Task: estimate the RPBE ΔSCF on r²SCAN+rVV10 geometries result for a Se atom (bonded to 2 H, and to Ni of the surface) of intact adsorbed H2Se on clean NiAl(110) slab (surface concentration Γ = 1.08 nm⁻²) (remark: its lab check passed, but had no case like this; its calibration, in a metal, may not carry over; at best metastable, as a reacted form is lower).
Answer: E$_{B}$(Se 3d5/2) (E$_{F}$ = 0, calibrated to one experimental line) 56.01 eV

Q: What does RPBE//rev-vdW-DF2 give for Al(CH$_{3}$)(a) → Al(a) + CH$_{3}$(a) on the (111) face of Al$_{3}$Sc exposing both Al and Sc (remark: a stray imaginary mode, so a lower structure may lie near)?
A: The forward barrier E$_{a}$,fwd, referenced to the adsorbed reactant is 1.39 eV.

Q: What does r²SCAN give for an O atom (bonded to 1 In, 1 Ga and 1 Zn; 3.82 Å from the defect) at interstitial H (charge +1; as a hydroxyl; nearest metals In at 2.5 Å, Zn at 2.5 Å, In at 2.7 Å, In at 2.7 Å and Zn at 2.7 Å) in amorphous oxide with a metal composition of In:Ga:Zn = 1:1:2 (remark: not checked against measurements; a learned potential made the glass; without the cell's charged background, about 0.2 eV higher per unit of positive charge; with the core hole its sign may differ)?
A: The initial-state oxygen 1s core-electron binding energy minus its mean value in the film without defects is -0.54 eV and the initial-state ΔBE(O 1s) vs. the same atom without the defect is 0.18 eV.

Task: estimate the transition-state theory with Eckart tunneling on ωB97M-V//ωB97X-D3(BJ) result for the gas-phase reaction MoO2Cl2 + C6H5OH → MoO(OC6H5)(OH)Cl2 (second reactant: a molecular model of a phenolic hydroxyl; surface modeled: an oxidised carbon mask, or a resist) (remark: not checked against measurements).
Answer: log₁₀ of the second-order rate constant (cm³ molecule⁻¹ s⁻¹) in the infinite-pressure limit at 100 °C -25.6, log₁₀ of the second-order rate constant (cm³ molecule⁻¹ s⁻¹) in the infinite-pressure limit at 200 °C -23.6, log₁₀ of the second-order rate constant (cm³ molecule⁻¹ s⁻¹) in the infinite-pressure limit at 300 °C -22.3 and log₁₀ of the second-order rate constant (cm³ molecule⁻¹ s⁻¹) in the infinite-pressure limit at 400 °C -21.3

Q: What does r²SCAN with semicore states give for a Ga atom (bonded to 4 O at 1.79 to 1.89 Å) in InGaZnO$_{4}$ in a low-density amorphous state at 5.24 g/cm³ (pristine, quenched model 3) (remark: such values missed their lab check; a learned potential made the glass)?
A: The ⁷¹Ga NMR quadrupolar coupling parameter C_Q is 15.7 MHz.

Q: What does r²SCAN+rVV10 give for a free-standing (101) film of 6 cation layers cut from tetragonal (P42/nmc) ZrO2 (indexed on a 3.6 × 3.6 × 5.2 Å cell, 1×2 cell, bare, doped with 2 Y for Zr and 1 O vacancy per 91 Å² cell, dopants in the second cation layer) (remark: not checked against measurements)?
A: The average effective coordination number of Y is 7.8, the average bond length d$_{avg}$ at the Y site is 2.330 Å, the average atoms-in-molecules (AIM) charge on yttrium is 2.26 e, the Y–Y nearest-neighbour separation is 3.65 Å, the minimum distance between Y and the oxygen vacancy is 3.96 Å and the bond-vector change averaged over bonds far from the dopants is 0.03 Å.

Task: estimate the HSE06 on r²SCAN geometries result for an In atom (bonded to 5 O; 3.44 Å from the defect) at an O vacancy holding one H (charge +1; as H on metal; the missing O was bonded to 2 In, 1 Ga and 1 Zn; nearest metals Ga at 1.9 Å, Zn at 2.5 Å, In at 2.7 Å, In at 3.1 Å and In at 3.6 Å) in amorphous In-Ga-Zn oxide (In:Ga:Zn = 3:2:1) (remark: such values missed their lab check, which had only other elements; a learned potential made the glass).
Answer: ¹¹⁵In quadrupolar coupling constant C_Q 169 MHz

Q: What does GGA-PBEsol give for LaMg3 [Fm-3m] (r2SCAN structure)?
A: The average carrier speed at the Fermi level is 5.54 ×10⁵ m/s.

Task: estimate the r²SCAN ΔSCF result for a Zn atom (neighbours O at 1.89, 1.93, 1.95 and 2.08 Å; nearest metal Zn at 3.10 Å; 2.47 Å from the defect) at interstitial H (charge +1; as a hydroxyl; nearest metals Zn at 2.5 Å, Zn at 2.6 Å, Ga at 2.7 Å, In at 2.7 Å and In at 2.9 Å) in amorphous oxide with a metal composition of In:Ga:Zn = 2:2:1 (remark: not checked against measurements; a learned potential made the glass; without the cell's charged background, about 0.2 eV higher per unit of positive charge).
Answer: ΔBE(Zn 2p) relative to the Zn mean in the defect-free film -0.27 eV

Q: What does r²SCAN-D4/SMD//B3LYP-D4 with no outer waters give for the complexation equilibrium [VF(H$_{2}$O)$_{5}$]²⁺ + F⁻ ⇌ [VF$_{2}$(H$_{2}$O)$_{4}$]⁺ + H$_{2}$O in water (remark: the same calculation in ωB97M-V/SMD missed its lab check; the method's mean absolute error on like measurements is 8.8 log units)?
A: The log10 of the stability constant at 25 °C is 23.3.

Task: estimate the a collision-limit estimate on r²SCAN-D4//PBE0-D3(BJ) result for the gas-phase reaction SiH2(py) → SiH2 + pyridine (py: pyridine) (remark: not checked against measurements).
Answer: upper limit of log10 k∞ (k∞ in s⁻¹) at 200 °C 0.6, upper limit of log10 k∞ (k∞ in s⁻¹) at 300 °C 3.6 and upper limit of log10 k∞ (k∞ in s⁻¹) at 400 °C 5.6

Q: What does GGA-PBEsol give for the A step (close-packed, with a square microfacet) on the (111) surface of NiSi2 (fluorite structure, unreconstructed, terrace ending in a whole Si-Ni-Si layer, one layer high, from the vicinal (223) surface with terraces 15.4 Å wide, second lowest-energy edge termination in PBEsol at midway chemical potentials, whose least coordinated atom is Si with 5 neighbours, with 1 more Si atom per period than the crystal and its terraces would have, mean over the Ni atoms with 7 neighbours within 2.80 Å)?
A: The z − z$_{bulk}$ (z along the outward normal of the vicinal surface) is -0.04 Å, the mean bond strain with respect to the bulk crystal is -0.8 % and the occupied d-band center relative to the Fermi level is -3.29 eV.